Computed values

| Crystal | Space group | Theory | E_vac − E_F [eV] |
|---|---|---|---|
| TiPtSi(1 0 1) surface | #62 | r2SCAN meta-GGA | 4.2 |
| Sc2BiP(10-12) surface | #194 | r2SCAN+rVV10 | 3.3 |
| CaCuGa4(1 5 0) surface | #63 | r2SCAN meta-GGA | 3.9 |
| Rh2Sn(0 1 3) surface | #62 | r2SCAN+rVV10 | 4.8 |